First-principles data

When Mn2CoSn (space group F-43m) (uniaxial [111] strain of -2.4%) is calculated with HSE03, the D(E) averaged from about 0.2 eV below to about 0.2 eV above E_F is 0.346 states/eV per atom, the spin polarisation near the Fermi level is -23.64 %, the largest single-site spin moment (m_max) is 4.000 Bohr magnetons, the strain energy E_s is 5.586 meV/atom and the uniaxial stress (tension positive) is -5.439 GPa.

When Sc2ZnIn (space group Fm-3m) is calculated with r²SCAN, the D(E) averaged from about 0.2 eV below to about 0.2 eV above E_F is 0.710 states/eV per atom, the mean Fermi speed is 3.048 10⁵ m/s, the intraband plasma frequency ω_p (isotropic average) is 3.199 eV and the bulk resistivity × MFP, directional mean is 17.12 10⁻¹⁶ Ω m².

When LaC2 (space group I4/mmm) (on the lattice of EuC2) is calculated with GGA-PBEsol, the D(E) averaged from about 0.2 eV below to about 0.2 eV above E_F is 0.306 states/eV per atom and the mean Fermi speed is 7.784 10⁵ m/s.

We ran r²SCAN on C15 LaNi2 (space group Fd-3m) and found that its D(E) averaged from about 0.2 eV below to about 0.2 eV above E_F is 0.560 states/eV per atom.

We ran WC on Ti3Ag (space group Pm-3n) and found that its D(E) averaged from about 0.2 eV below to about 0.2 eV above E_F is 1.249 states/eV per atom.

We ran r2SCAN+rVV10 on AgInSe2 (space group R-3m) (uniaxial [1-100] strain of +0.75%) and found that its D(E) averaged from about 0.2 eV below to about 0.2 eV above E_F is 0.222 states/eV per atom, its mean Fermi speed is 3.621 10⁵ m/s, its strain energy E_s is 0.287 meV/atom and its uniaxial stress (tension positive) is 0.586 GPa.

When NiSi (space group Pmmn) is calculated with HSE, the D(E) averaged from about 0.2 eV below to about 0.2 eV above E_F is 0.203 states/eV per atom and the mean Fermi speed is 7.480 10⁵ m/s.

When VSi4C5 (space group P3m1) is calculated with r²SCAN, the D(E) averaged from about 0.2 eV below to about 0.2 eV above E_F is 0.116 states/eV per atom, the spin polarisation near the Fermi level is 63.80 % and the largest single-site spin moment (m_max) is 0.768 Bohr magnetons.

When HgSnSe (space group Cmme) ((001) in-plane biaxial strain of +2%) is calculated with LDA (VWN), the D(E) averaged from about 0.2 eV below to about 0.2 eV above E_F is 0.125 states/eV per atom.

We ran r2SCAN-L on Pt2Pd3 (space group I4/mmm) and found that its D(E) averaged from about 0.2 eV below to about 0.2 eV above E_F is 2.004 states/eV per atom.

When SrIrZn2 (space group R3m) ((0001) in-plane biaxial strain of -1.5%) is calculated with DFT-LDA, the D(E) averaged from about 0.2 eV below to about 0.2 eV above E_F is 0.462 states/eV per atom and the mean Fermi speed is 4.190 10⁵ m/s.

We ran LDA (VWN) on Ni2AlGa (space group P4/mmm) (on the lattice of Pd2AlGa) and found that its D(E) averaged from about 0.2 eV below to about 0.2 eV above E_F is 0.513 states/eV per atom, its mean Fermi speed is 6.066 10⁵ m/s and its largest single-site spin moment (m_max) is 0.000 Bohr magnetons.